First-principles data

| compound | symmetry | case | method | result |
|---|---|---|---|---|
| Ir4CoPtNi2 | P-4m2 | 1 + 1 superlattice | MS1 | electronic DOS in a window of about ±0.4 eV centered on the Fermi energy 1.126 states/eV per atom |
| Ca2PtRhSi2 | P2_1/m | superlattice, 2/2 stacking | SG4 | electronic DOS in a window of about ±0.4 eV centered on the Fermi energy 0.513 states/eV per atom |
| AuB4Mg | P6/mmm | superlattice, 1/1 stacking | AM05 | electronic DOS in a window of about ±0.4 eV centered on the Fermi energy 0.289 states/eV per atom |
| CrFeNi8 | P4/m | superlattice, 1/1 stacking | MS0 | electronic DOS in a window of about ±0.4 eV centered on the Fermi energy 0.882 states/eV per atom; spin polarisation near the Fermi level -30.06 %; maximum local spin moment 3.050 μ_B |
| D022 NbAl3 | I4/mmm | - | hybrid DFT (HSE06) | electronic DOS in a window of about ±0.4 eV centered on the Fermi energy 0.130 states/eV per atom |
| NiPd2PtSi2 | Pmm2 | superlattice, 3/3 stacking | N12 | electronic DOS in a window of about ±0.4 eV centered on the Fermi energy 0.212 states/eV per atom |
| B4Ir3Pu2Rh3 | P6/mmm | superlattice, 1/1 stacking | hybrid DFT (HSE06) | electronic DOS in a window of about ±0.4 eV centered on the Fermi energy 0.297 states/eV per atom; spin polarisation near the Fermi level 40.44 %; maximum local spin moment 5.005 μ_B |
| NiRhTa2 | Pmm2 | superlattice, 1/1 stacking | DFT (r2SCAN) | electronic DOS in a window of about ±0.4 eV centered on the Fermi energy 0.880 states/eV per atom |
| FeGaMnNi4Si | P4mm | superlattice, 2/2 stacking | DFT (PBEsol) | electronic DOS in a window of about ±0.4 eV centered on the Fermi energy 0.755 states/eV per atom; spin polarisation near the Fermi level -37.87 %; maximum local spin moment 3.201 μ_B |
| As2CuNa2Ni | P-6m2 | - | AM05 | electronic DOS in a window of about ±0.4 eV centered on the Fermi energy 0.601 states/eV per atom |
| CoMnTi2W4 | P2_1/m | superlattice, 2/2 stacking | DFT (PBEsol) | electronic DOS in a window of about ±0.4 eV centered on the Fermi energy 0.755 states/eV per atom; spin polarisation near the Fermi level 6.59 %; maximum local spin moment 0.896 μ_B |
| α-Y | - | - | WC | electronic DOS in a window of about ±0.4 eV centered on the Fermi energy 1.736 states/eV per atom |